Computed values

Calculations on Ti substituting for Si at the coincidence interface of Si-terminated NiSi2(111) with O-terminated α-quartz SiO2(0001) (substituting on the most compressed Si site, one solute atom per 0.88 nm², matched at 7:4 surface cells, rotated by 19.1°, SiO2 strained by 2.4% and 2.4%) with r²SCAN (remark: not checked against measurements; an idealized interface, with no sites tried inside the SiO2; the partner has distorted) yield an E_seg vs. substitutional solute in bulk NiSi₂ (E_seg < 0: segregation favored) of -0.42 eV.

Calculations on the reaction 5/3 AlH3(N(CH3)3)(g) + WBr5(g) → W(s) + 5/3 AlBr3(g) + 5/3 N(CH3)3(g) + 5/2 H2(g) with CCSD(T) with measured sublimation enthalpies yield an enthalpy change of the reaction at 298 K of -4.83 eV.

With r²SCAN, we obtain for an O atom (bonded to 1 Ga and 2 Zn; 3.36 Å from the defect) at interstitial H (charge -1; as H on metal; nearest metals Zn at 1.7 Å, Ga at 1.7 Å, Zn at 2.7 Å, Zn at 3.0 Å and Zn at 3.1 Å) in amorphous Ga-Zn oxide (Ga:Zn = 1:2) (remark: such values missed their lab check; a learned potential made the glass; usually not the lowest form at this charge) a ¹⁷O quadrupole coupling constant (C_Q) of 5.36 MHz and an EFG tensor asymmetry of 0.27.

With r2SCAN molecular dynamics, we obtain for the recoil ejection of Al from the surface of O-modified Al(111) (3.6 O nm⁻² added to the bare surface) (Al kicked along the outward surface normal with 6.779 eV, bonded by 6 Al-Al and 2 Al-O bonds, 0.61 Å beneath the topmost atom, 0.83 nm² supercell, T = 0 K, single trajectory) a restoring force on Al at 7.82 fs of 0.81 eV/Å, a restoring force on Al at 15.87 fs of 0.96 eV/Å, a restoring force on Al at 22.83 fs of 1.80 eV/Å, a restoring force on Al at 31.91 fs of 2.15 eV/Å, a restoring force on Al at 42.25 fs of 2.04 eV/Å and a restoring force on Al at 52.24 fs of 1.74 eV/Å.